With HSE06-D3(BJ)//r2SCAN+rVV10 with a CCSD(T) cluster correction, we obtain for the reaction Si-H* + SiH3(NSi2H6) → Si-NSi2H6* + SiH4 (ligand's swap with surface hydrogen) on H/Si(100)-(2×1) with one H at each end of every dimer (1.18 nm² supercell) (remark: not checked against measurements) an E_ads before reaction (negative = bound) of -0.58 eV, an E(separated products) − E(separated reactants) of -0.31 eV, a reaction energy from isolated reactants to adsorbed products (before desorption) of -0.49 eV and a desorption energy E_des of the gaseous product of 0.18 eV.
Calculations on the reaction O-H* + Ir(MeCp)(chd) → O-Ir(chd)* + MeCpH (first ligand exchange; chd = 1,3-cyclohexadiene) on α-cristobalite SiO2(101) with 4.9 single silanols per nm² (1.63 nm² cell) with ωB97M-V//r2SCAN+rVV10 (remark: not checked against measurements) yield a reactant adsorption energy (negative if bound) of -0.97 eV, an energy of reaction between isolated reactants and isolated products of 1.69 eV, a reaction energy ΔE, separated reactants → separated products, at the most favorable site found of 1.31 eV, a reaction energy from separated reactants to adsorbed products, before desorption of 0.16 eV and an E_des of the gaseous product of 1.53 eV.